Calculated properties

At the GGA-PBE level, TaCu(10-10) in R-3m, #166 (t_film = 6.5 Å) shows an E_surf of 1.87 J/m².